Simulation summary

With ωB97X-D3(BJ), we obtain for the SiH(CH$_3$)$_3$ + Zn(C$_2$H$_5$)$_2$ → SiH(CH$_2$CH$_3$)(CH$_3$)$_2$ + Zn(C$_2$H$_5$)(CH$_3$) TS (ligand exchange, gas phase) (singlet pathway) a d(Si–C) of the breaking bond of 2.15 Å, a bond order (Mayer) of the Si–C bond undergoing cleavage of 0.64, a d(Zn–C) of the breaking bond of 2.12 Å, a bond order (Mayer) of the Zn–C bond undergoing cleavage of 0.53, an incipient Si–C bond distance of 2.20 Å and a MBO of the forming Si–C bond of 0.56.
With B3LYP-D4/C-PCM, we obtain for the intermediate in the aqueous cleavage of the Si-C bond of Si(OH)3-CH3 (a cluster model of a low-k organosilicate) by OH⁻ (3 further explicit waters, etchant at 1 mol/L, associative path; at this point: adduct) an interatomic distance r(Si-C) for the bond to the departing group of 1.886 Å.